DFT results

When RuRhPt4Al6 [I4/mmm, tetragonal] is calculated with DFT (LDA) (remark: doubtful: it includes the strain energy of another functional's geometry), the energy of mixing from RhPt2Al3 and RuPt2Al3 in the P4/mmm structure is 0.225 meV/atom.